a-SiO2 surface at a coverage of 4.1 OH/nm², band of the O-H stretch of hydrogen-bonded OH bonded to Hf and Si (one mode per cell) at the reacting site after the step O-H* + (O)2Hf(NEtMe)2* → (O)3Hf(NEtMe)* + HNEtMe (earlier: Hf(NEtMe)4 binds at O-H and loses NEtMe as HNEtMe, then the grafted group loses NEtMe as HNEtMe to another O-H), A_cell = 1.5 nm²
functional: r2SCAN+rVV10
remark: such values missed their lab check in r2SCAN+rVV10; one small patch, and a learned potential made the glass; the product may have lower forms
harmonic wavenumber: 3569 cm-1
harmonic wavenumber with D in place of H: 2598 cm-1